compound; symmetry; method; L* (CIELAB colour); a* coordinate in CIELAB color space; CIE b*; C*
Nd2Cu2Cd; P4/mbm; DFT-r2SCAN; 76; -2; 9; 9